Simulation summary

formula, case, theory, remark, result
Te + La system (two neutral atoms in free space), lowest-energy electronic state found, scalar-relativistic r2SCAN, -, highest occupied orbital energy (2.4 Å apart) -3.52 eV
amorphous SiO2 film surface with an areal OH density of 4.1/nm², "reaction [C4H7O2]* + HfCp(NMe2)3 → NMe2* + [C4H7O2]Hf(C5H5)(NMe2)2 (HfCp(NMe2)3 = (cyclopentadienyl)tris(dimethylamido)hafnium) at a full inhibitor layer of butanoic acid (bound by nPrCOOH + OH* → C4H7O2* + H2O; 3.4 per nm²), less one molecule per cell,, lateral cell area 1.45 nm², under 10 Pa of gas", transition-state theory on optB88-vdW//r2SCAN+rVV10, not checked against measurements; a higher saddle may lie on the way; an unconfirmed saddle; one patch of a glass that a learned potential made; the slab has a lower form; with estimated vibrations, log10 of the rate constant of the reaction from the adsorbed state in s⁻¹ (250 °C) -8.2